First-principles data

With CCSD(T)//ωB97X-D3(BJ), we obtain for the gas-phase ligand exchange VCl4 + Si2H6 → VHCl3 + SiH3SiH2Cl (remark: not checked against measurements) a H(products) − H(reactants) at 298 K of 48.0 kJ mol⁻¹.